Ta₅Mn₄Rh(110) [No. 123], 8.5 Å slab | HSE12s | density of states within about 0.2 eV of the Fermi level: 0.532 states/eV per atom
PtCu₂(101̄0) [No. 164], 9.2 Å slab | HSE | density of states within about 0.2 eV of the Fermi level: 0.316 states/eV per atom